{"formula": "gas-phase dissociation SiF3(iPr-amd)⁺ → SiF3⁺ + iPr-amd", "case": "iPr-amd: N,N'-diisopropylacetamidinato", "xc": "ωB97M-V//ωB97X-D3(BJ)", "remark": "not checked against measurements", "dissociation energy at 0 K [eV]": 5.64}
{"formula": "wurtzite AlN co-doped with Ca (25% of cation sites) and Sn (25% of cation sites)", "case": "zero stress, single Al24Ca12Sn12N48 SQS, lowest-energy unconstrained switching path found, 48 f.u. reversed", "xc": "HSE06 on r2SCAN+rVV10 geometries", "calculated band gap (at the transition state) [eV]": 1.79}
{"formula": "B-Nb2O5", "sg": "C2/c", "case": "Co on Nb's site", "xc": "DFT-HSE06", "remark": "this method missed its lab check on levels", "zero phonon line (hole capture at charge -3) [eV]": 2.27, "relaxation energy (hole capture at charge -3) [eV]": 0.86, "mean phonon energy (hole capture at charge -3) [meV]": 83, "lower bound on the Huang Rhys factor (hole capture at charge -3)": 10.4, "classical barrier to nonradiative capture (hole capture at charge -3) [eV]": 0.58, "emission peak if radiative (hole capture at charge -3) [eV]": 1.41}
{"formula": "amorphous indium gallium zinc oxide with an atomic ratio of In:Ga:Zn = 1:1:4", "case": "O atom (bonded to 1 Ga and 2 Zn; 3.07 Å from the defect) at interstitial H (charge +1; as a hydroxyl; nearest metals Zn at 2.4 Å, Zn at 2.4 Å, Zn at 2.4 Å, Zn at 2.6 Å and In at 2.7 Å)", "xc": "HSE06 on r2SCAN geometries", "remark": "such values missed their lab check; a learned potential made the glass; includes a lasting rearrangement of the glass", "quadrupole coupling C_Q of ¹⁷O [MHz]": 5.10}
{"formula": "H adatom on (CH3)3CN-precovered (2.4 per nm²), Si-terminated tetragonal MoSi2(112)", "case": "lateral cell area: 1.65 nm²", "xc": "rev-vdW-DF2", "remark": "this method missed its lab check on clean surfaces", "formation energy (against H2(g)) [eV]": -0.61}
{"formula": "CuAl2 (110) surface", "sg": "I4/mcm", "case": "C16 structure, 16.9 Å slab, relaxed in the 1×1 cell, cut between atomic planes 1.35 Å apart, with 1 Al per cell outermost on one side and 2 Al per cell on the other, on the side cut with 1 Al per cell outermost, for the Al atom 1.21 Å below the outermost atom", "xc": "DFT-r2SCAN", "outward displacement from the bulk site [Å]": -0.03, "lateral displacement from the bulk site [Å]": 0.00, "Bader charge [e]": 1.12, "shortest Al-Cu distance [Å]": 2.542}
{"formula": "manganese segregated at the Ir(111)∥TiN(001) coincidence interface", "case": "most favorable segregation site, 1 solute per 1.02 nm², supercell with 16:11 surface cells, rotation angle 4.3°, in-plane strains in TiN of 3.6% and 0.3%", "xc": "DFT-r2SCAN", "remark": "an idealized interface, with no sites tried inside the TiN", "shortest Mn-N distance from the solute [Å]": 2.24, "shortest Mn-Ir distance from the solute [Å]": 2.72, "shortest Mn-Ti distance from the solute [Å]": 2.99, "Bader charge of the Mn solute [e]": 1.03, "Hirshfeld magnetic moment of the Mn solute [μB]": 3.77, "Voronoi volume of the Mn solute [Å³]": 14.8}
{"formula": "rutile GeO2", "case": "N–N defect pair (N_O–N_O), charge -1, spin 1/2, about C1 symmetry, nucleus: N with 3 Ge at 1.90 to 1.92 Å, part of the defect and with the most spin", "xc": "DFT-HSE06", "isotropic ¹⁴N hyperfine coupling a [MHz]": 32.8, "axial ¹⁴N hyperfine coupling b (A∥ = a + 2b) [MHz]": 40.4, "quadrupole coupling eQVzz/h of ¹⁴N [MHz]": 3.49, "field-gradient asymmetry η": 0.25, "net spin on the atom (in its Voronoi cell) [electrons]": 0.845, "net s spin on the atom (in its PAW sphere) [electrons]": 0.022}